Simulation summary

Formula  Symmetry  Method  Result
zinc-blende Si₀.₅Ge₀.₅  -  HSE  volume 21.4 Å³/atom
K₂FrI₂Br  Cm, monoclinic  r²SCAN  mean distance from Br to its 6 nearest neighbours 3.512 Å
BiNa₇O₆  R3, rhombohedral  r2SCAN+D3(BJ)-ATM  formation energy -1.48 eV/atom
YBa₃  Fm3̄m, cubic  AM05  volume 49.0 Å³/atom
AgIrW₂  Pmmm, orthorhombic  HSE  computed band gap 0.00 eV
Nb2Mo5W  I4/mmm  PET-MAD-S 1.6 (machine-learned potential)  shear modulus (Hill average) 85.80 GPa; Young's modulus (Hill average) 220.7 GPa; highest zone-centre vibration of the computed cell 234.5 cm⁻¹; energy of mixing from NbW3 and NbMo3 in the P4/mmm structure -14.37 meV/atom; Poisson's ratio (Hill average) 0.286; longitudinal speed of sound in a polycrystal 5.134 km/s
CaSn5Te6  C2/m  GGA-PBEsol  formation energy -0.50 eV/atom
CaPtSiN  P4/nmm  HSE  formation energy -1.10 eV/atom